{"compound": "intermetallic BaPt2Au", "space_group": "R-3m", "method": "r2SCAN meta-GGA", "electric field gradient Vzz at Pt [×10²¹ V/m²]": 31.3, "Pt-site field-gradient asymmetry parameter": 0.00}
{"compound": "La5PtAg4", "space_group": "P4/mmm", "method": "r2SCAN meta-GGA", "electric field gradient Vzz at Pt [×10²¹ V/m²]": -1.85, "Pt-site field-gradient asymmetry parameter": 0.00}
{"compound": "Cu2GeO3", "space_group": "Cc", "system": "hole transport", "method": "HSE06 + SOC", "Seebeck coefficient (1e+18 cm⁻³ doping, 900 K) [uV/K]": 797, "Seebeck coefficient (1e+19 cm⁻³ doping, 900 K) [uV/K]": 605, "Seebeck coefficient (1e+20 cm⁻³ doping, 900 K) [uV/K]": 407, "Seebeck coefficient (1e+21 cm⁻³ doping, 900 K) [uV/K]": 211}
{"compound": "β-indium monoselenide", "space_group": "P6_3/mmc", "system": "electron transport", "method": "HSE06 + SOC", "maximum S²σ/τ at 600 K for abs(S) ≥ 100 μV/K [×10¹⁰ W/(m K² s)]": 3.9, "maximum S²σ/τ at 900 K for abs(S) ≥ 100 μV/K [×10¹⁰ W/(m K² s)]": 8.3}